PBE run on orthorhombic RuCoPtNi (Pmmm, No. 47) (remark: doubtful) finished: heat of formation = 0.09 eV atom⁻¹
r2SCAN+rVV10 run on trigonal La2LuAl3O9 (P-3m1, No. 164) finished: directional harmonic mean hole mass ⟨1/mh*⟩⁻¹ = 0.849 m_0